DFT results

| crystal | symmetry | case | experiment | theory | result |
|---|---|---|---|---|---|
| α-HgS | P3_121 | wavelength: 193 | electronic permittivity = 6.3 (α, in the basal plane) | HSE06 with independent particles | HSE06 absorption coefficient at 193 nm 116.62 per μm; HSE06 high-frequency dielectric constant in the independent-particle approximation 6.30 |
| ZrTi2 | C2/m | (11-2) slab | - | r2SCAN | specific surface energy 1.9 J m-2 |
| Ag3HgPO4 | P1 | - | - | HSEsol | ΔEf -1.1 eV atom⁻¹ |
| SnN2 | P-6m2 | - | - | r2SCAN | net spin moment 0.0 μ_B/atom |